First-principles data

formula & space group & system & theory & remark & result \\
\hline
B-doped GaN (P63mc, 6.25% of Ga sites substituted, 2.7×10²¹ cm⁻³) & - & periodically doped with neutral impurities, r2SCAN cell parameters from before doping, excluding SOC & LAK on r2SCAN geometries & not checked against measurements & change in VBM energy due to doping, with the host atom cores as reference 0.045 eV; unfolded weight at the valence band edge Ev 94 %; VBM weight on B 0.1 %; host-core-aligned shift of the conduction band minimum (CBM) with doping -0.130 eV; CBM spectral weight 94 %; B character at the bottom of the conduction band 3.6 % \\
wurtzite zinc oxide & P63mc & Te(O), total magnetic moment 0 μB for q = +4 and 1 μB for q = +3, metastable configuration at q = +3 & r2SCAN meta-GGA & the same atoms are lower as another defect; one charge is never the lowest (negative U); an unsure charge correction; one vibration describes it poorly; one charge would lose its carrier to a band; such values missed their lab check & effective harmonic phonon energy of the q = +4 potential energy curve in the +4/+3 configuration coordinate diagram 34 meV; mean number of phonons emitted (Huang–Rhys factor) on relaxing in charge state +3 from the charge +4 geometry 42; effective harmonic phonon energy of the q = +3 potential energy curve in the +4/+3 configuration coordinate diagram 25 meV; PL FWHM (0 K, electron capture, initial charge +4) 0.33 eV \\
amorphous ternary oxide containing indium and zinc in a mole ratio of 1 to 5 & - & O atom (bonded to 1 In and 2 Zn; to 1 In and 3 Zn without the defect; 3.32 Å from the defect) at interstitial H (charge -1; as a hydroxyl; nearest metals Zn at 2.0 Å, Zn at 2.3 Å, Zn at 2.5 Å, Zn at 2.5 Å and Zn at 2.8 Å) & LAK on r2SCAN geometries & such values missed their lab check; a learned potential made the glass; it may ionize in a larger cell; metals trap two of the electrons, and in HSE06 such forms are almost never as stable as charge +1 & ¹⁷O C_Q 3.67 MHz \\
the reaction Ru(C6H6)(chd)* → Ru(C6H6)* + chd* on Ru(10-15) precovered with 5.9 O per nm² & - & 1.69 nm² cell, chd: 1,3-cyclohexadiene & r2SCAN+rVV10//rev-vdW-DF2 & the same calculation in rev-vdW-DF2 missed its lab check on clean surfaces' barriers; the barrier may be far too high, as the path may not begin at the reactant's lowest pose; the layer rearranges into a higher form than its reference, and a lower one may exist; the search may have missed a lower arrangement of the layer; no saddle was found on the path & barrier along the proposed path, relative to the gas-phase reactant -2.75 eV; change in peak energy of the proposed reaction pathway from the clean surface, both referenced to the gas phase 1.52 eV \\
wurtzite aluminum nitride & P63mc & Re(Al), charge -1, spin 5/2, about C3v symmetry, nucleus: Al with 4 N at 1.85 to 1.90 Å, 3.22 Å from the atom with the most spin, mean of 3 alike & r2SCAN on HSE06 geometries & the isotropic part lacks core polarization & ²⁷Al isotropic hyperfine coupling constant 6.27 MHz; axial part b of the aluminum-27 hyperfine interaction (A∥ = A_iso + 2b) 0.58 MHz \\
Ni2Al3 & P-3m1 & interstitial Br, another low site, Br next to 6 Al and 1 Ni, host Ni displaced off the lattice sites, 0.78 Å from the nearest ideal Ni site & r2SCAN meta-GGA & - & minimum Br-Al distance 2.30 Å; minimum Br-Ni distance 2.75 Å \\
monoclinic zirconia & P21/c & Be(Zr), charge -1, spin 1/2, about C1 symmetry, nucleus: Zr with 7 O at 2.04 to 2.27 Å, 2.27 Å from the atom with the most spin & r2SCAN on HSE06 geometries & this charge is never the stable one; the isotropic part is numerically unsure by about 3 MHz; the isotropic part lacks core polarization; in a test radical the isotropic part was over 25% off the all-electron value & ⁹¹Zr isotropic hyperfine coupling constant 6.14 MHz \\
isolated V atom on a single WSe2 layer & - & - & HSE06//r2SCAN+rVV10 & the same calculation in r2SCAN+rVV10 missed its lab check on barriers & lowest-barrier direction's hop activation energy 0.240 eV \\